Calculated properties

* Ga₄SrS₇ [Pmn2₁, #31]: r2SCAN electron density of states mass 0.89 m_e, effective density of conduction states at 300 K 2.1e+19 per cm³, distance to the next conduction band 0.12 eV, hole mass 2.3 m_e, hole density of states mass 3.8 m_e, effective density of valence states at 300 K 1.8e+20 per cm³
* CoCaC [P1̄, #2]: r2SCAN plasma frequency 2.50 eV, rms Fermi velocity 2.62 ×10⁵ m/s, resistivity times mean free path 23.8 ×10⁻¹⁶ Ω m², lowest plasma frequency 1.12 eV, highest plasma frequency 3.98 eV, resistivity times mean free path along best axis 10.6 ×10⁻¹⁶ Ω m²
* RhAsP [P2₁/c, #14]: r2SCAN elastic constant (C11) 308 GPa, elastic constant (C12) 77.0 GPa, elastic constant (C13) 86.9 GPa, elastic constant (C22) 381 GPa, elastic constant (C23) 72.2 GPa, elastic constant (C33) 317 GPa
* rhombohedral Cu₉S₅: r2SCAN absorption of a small sphere in water (400 to 700 nm) 8.2 μm²/μm³, absorption of a small sphere in water (700 to 1350 nm) 6.7 μm²/μm³
* Cu5ZnGe [Cmmm]: r2SCAN interband ε2 (3 eV) 9.6, interband ε2 (5 eV) 6.6
* ScCuAgF₆ [C2/c, #15]: r²SCAN+U volume 14 Å³ per atom
* Ga₂CuMg₃ [Pnma, #62]: r2SCAN plasma frequency 4.46 eV, rms Fermi velocity 7.10 ×10⁵ m/s, resistivity times mean free path 19.0 ×10⁻¹⁶ Ω m², lowest plasma frequency 3.30 eV, highest plasma frequency 5.73 eV, resistivity times mean free path along best axis 12.2 ×10⁻¹⁶ Ω m²
* InCoY₂C [P4/mmm, #123]: r2SCAN states at the Fermi level 0.51 per eV per atom
* Ag6In2Sn [P-1]: r2SCAN resistivity times mean free path along worst axis 16.9 ×10⁻¹⁶ Ω m²
* Y₄Ni₂Ge₄Bi [C2/m, #12]: r2SCAN formation energy -0.8 eV per atom
* ZnCaSrSi₃ [Fmmm, #69]: r2SCAN volume 22 Å³ per atom
* Cu₂Pt₃Sc₂ [C2/m, #12]: r2SCAN reflectance (450 nm) 44 %, reflectance (550 nm) 53 %, reflectance (633 nm) 60 %, reflectance (650 nm) 60 %